DFT results

We ran DFT-r2SCAN on Rb3Lu2(AsO4)3 (R-3c) and found that its density is 5.03 g/cm³, its energy above competing phases is 39 meV/atom and its cohesive energy is 4.96 eV/atom. When Tm2MgGe2 (P4/mbm) is calculated with DFT-r2SCAN, the density is 7.92 g/cm³ and the states at Fermi level is 0.23 per eV per atom. When Li$_2$P$_2$Th (#164) is calculated with r2SCAN+rVV10, the density is 4.97 g/cm³, the energy above competing phases is -25 meV/atom and the cohesive energy is 4.55 eV/atom. We ran DFT-r2SCAN on RuTa$_2$W (#123) and found that its density is 16.51 g/cm³, its energy above competing phases is -22 meV/atom, its cohesive energy is 7.87 eV/atom and its states at Fermi level is 0.31 per eV per atom.